[PET-MAD-S 1.6 (machine-learned potential)] PbTaSi₂C₂Ge₂ [P2, monoclinic]: Debye temperature from elastic constants = 297.4 K
[PET-MAD-S 1.6 (machine-learned potential)] CsCl-type TaMo: Debye temperature from elastic constants = 307.4 K
[PET-OMat-S (machine-learned potential)] W-Co-Ir compound W₂CoIr₃ [R3̄m, rhombohedral] (remark: not the ground state): Debye temperature from elastic constants = 397.2 K
[DFT-PBEsol] hafnium zirconium nitride HfZrN₂ [Pmmn, orthorhombic]: Debye temperature from elastic constants = 576.6 K